Task: estimate the mBEEF result for the (001) surface of Pt8Te [I4/mmm] (4.0 Å slab) (remark: doubtful: it includes the strain energy of another functional's geometry).
Answer: surface energy 1.61 J/m2

Task: estimate the PBEsol result for the (11-20) surface of BaBi2O6 [P-31m] (8.4 Å slab).
Answer: surface energy 0.91 J/m2

Q: What does PET-MAD-S 1.6 (machine-learned potential) give for the (11-20) surface of Cd4SSe4Zn [R3m] (4.2 Å slab)?
A: The surface energy is 0.31 J/m2.

Task: estimate the PBEsol result for the (101) surface of Ag4AlLa5 [P4/mmm] (11.0 Å slab).
Answer: surface energy 1.12 J/m2

Q: What does rev-vdW-DF2 give for the (110) surface of Al2AsBi [I-42d] (4.3 Å slab) (remark: doubtful: it includes the strain energy of another functional's geometry)?
A: The surface energy is 0.56 J/m2.

Q: What does PET-OMat-S (machine-learned potential) give for the (10-10) surface of As2PdY2 [P6_3mc] (14.7 Å slab)?
A: The surface energy is 1.37 J/m2.

Q: What does PBEsol give for the (110) surface of K3Sb2 [C2/c] (6.4 Å slab)?
A: The surface energy is 0.17 J/m2.

Q: What does PBEsol give for the (0001) surface of Hf3In3Zr [P6_3/m] (7.5 Å slab)?
A: The surface energy is 1.42 J/m2.

Task: estimate the BEEF-vdW result for the (11-20) surface of B4HfZr [P6/mmm] (4.7 Å slab) (remark: doubtful: it includes the strain energy of another functional's geometry).
Answer: surface energy 3.55 J/m2

Q: What does r²SCAN give for the (111) surface of FeGa6Y2 [Fm-3m] (4.9 Å slab)?
A: The surface energy is 1.18 J/m2.

Task: estimate the PET-OMAD-S (machine-learned potential) result for the (001) surface of Ag2Al [C2/c] (6.9 Å slab).
Answer: surface energy 0.93 J/m2

Task: estimate the r²SCAN result for the (001) surface of BeP2 [P41212] (4.2 Å film).
Answer: surface energy 0.82 J/m2

Task: estimate the PBEsol result for the (100) surface of Al2GaPSb2 [Imm2] (10.5 Å slab).
Answer: surface energy 0.63 J/m2

Q: What does TM give for the (110) surface of CaY2Pd [P4/mmm] (10.0 Å film) (remark: doubtful: it includes the strain energy of another functional's geometry)?
A: The surface energy is 0.93 J/m2.

Task: estimate the r2SCAN+SOC result for the (101) surface of Ca4PSn [P4/mmm] (8.2 Å slab) (remark: doubtful: it includes the strain energy of another functional's geometry).
Answer: surface energy 0.52 J/m2

Task: estimate the MACE-MPA-0 (machine-learned potential) result for the (100) surface of Hf2Ga5 [P4/mbm] (4.7 Å film).
Answer: surface energy 1.31 J/m2